Computed values

Formula, Symmetry, Theory, Remark, Share of the Fermi surface area (open sheets) [%], Share of the Fermi surface area (closed hole pockets) [%]
LiIr3, "Imm2, orthorhombic", DFT-r2SCAN, not checked against measurements, 90, 9